Simulation summary

Cs2BeF4 (Pnma) was studied in r²SCAN, where its ⟨V_Bader⟩(Cs) equals 33.6 Å³, its ⟨V_Bader⟩(Be) equals 1.3 Å³ and its ⟨V_Bader⟩(F) equals 16.3 Å³. TlNbO(P2O7) (P21/c) was studied in r²SCAN, where its C44 equals 31.4 GPa, its C55 equals 23.1 GPa, its C66 equals 38.3 GPa, its C15 equals 2.6 GPa, its C25 equals 4.0 GPa and its C35 equals 0.8 GPa. Within r²SCAN, Ag4Au2In (C2/m) is found to have an avg. Im ε_inter for λ from 800 to 2500 nm of 18. Within r²SCAN, VNi6Pt (P-6m2) is found to have a perceptual lightness L* of 85, an a* value of 0.00, a CIE 1976 b* coordinate of 2 and a chroma in the CIE L*a*b* colour space of 2. Within r²SCAN, Sr2YAgS4 (P2/m) is found to have an Y–S nearest-neighbor distance of 2.76 angstrom, an Ag–S nearest-neighbor distance of 2.86 angstrom and a Sr–S nearest-neighbor distance of 2.91 angstrom. Within r2SCAN+rVV10, C2H4O2N2 (P21/c) is found to have a bulk modulus of 24 GPa. Within r2SCAN+rVV10 shifted to the HSE06 gap, Mg2In2Se4S (P-3m1) is found to have an index of refraction at 589 nm for light polarized perpendicular to the c-axis of 2.57 and an index of refraction along c at a wavelength of 589 nm of 2.95. Within r2SCAN+rVV10, Rb3BiS3 (P213) is found to have a ⟨V_Bader⟩(Rb) of 28.3 Å³, a ⟨V_Bader⟩(Bi) of 33.0 Å³ and a ⟨V_Bader⟩(S) of 38.2 Å³. Zr3WMn8 (P1) was studied in r²SCAN, where its volume equals 15.7 Å³/atom. Within r²SCAN, Ti4Pd2Zn (R-3m) is found to have a number of 3d electrons per titanium atom in filled states of 3.0, a band center ε_3d − E_F of occupied Ti states of -1.46 eV, a number of 4d electrons per palladium atom in filled states of 9.2, a band center ε_4d − E_F of occupied Pd states of -3.94 eV, a number of 3d electrons per zinc atom in filled states of 10 and a band center ε_3d − E_F of occupied Zn states of -7.24 eV. NpVF6 (Fm-3m) was studied in r2SCAN+U, where its average QTAIM charge of Np equals 2.80 e, its average QTAIM charge of V equals 1.74 e and its average QTAIM charge of F equals -0.76 e. Au2SnP2 (Cmcm) was studied in r²SCAN, where its small-sphere absorption in water over the 400–700 nm range equals 19 μm²/μm³ and its small-sphere absorption in water over the 700–1350 nm range equals 7.2 μm²/μm³.